PBEsol predicts that a neutral Ge vacancy (V_Ge) (site 2 of 2) in Si4Ge3C (#111) (-3% biaxial (001) strain, 32-atom supercell, elemental reference states) (remark: doubtful) has a formation enthalpy of 0.98 eV.

LDA predicts that a neutral Te antisite on the S site (Te_S) (3-fold site) in BiSb3S2Te4 (#1) (calculated in a cell of 30 atoms) has an average outward movement of the atoms coordinating the defect site of 0.084 Å and a greatest distance moved by any host atom of 0.103 Å.

PBEsol predicts that the (010) face of Ni3CoSi2 (#11) (film 5.5 angstroms in thickness) has a density of states within about 0.2 eV of the Fermi energy of 0.785 states/eV per atom.

PBE gives In2YN3 (#164) a unit-cell parameter a of 3.409 Å, a unit cell dimension c of 8.117 Å, a ρ of 7.331 g cm⁻³, a mean nearest-neighbor separation of 2.387 Å and a separation of the closest pair of atoms of 2.385 Å.

PBE+D3(BJ) gives InAlK2Te4 (#121) an electron band mass of 0.31 m₀.

rVV10 predicts that Sn2Ge6TeSSe6 (#8) has a calculated energy gap of 0.71 eV.

PBE predicts that a neutral Mo self-interstitial (Mo_i) in Mo2N (#194) (24-atom supercell, Mo-rich conditions) (remark: doubtful) has a formation enthalpy of 9.05 eV.

SevenNet-0 (machine-learned potential) gives Ni3Cu2Al5 (#12) a V/N of 13.3 A^3/atom.